DFT results

α-NaVO3 (C2/c), +2% biaxial strain in the (001) plane | PBE | maximum first-shell Na–neighbour separation r_max: 2.737 angstrom | (001) out-of-plane strain: -0.937 %
orthorhombic Ga4Na9 (Cmcm), at 2 GPa | r2SCAN | maximum first-shell Na–neighbour separation r_max: 3.796 angstrom | volumetric change: -9.209 %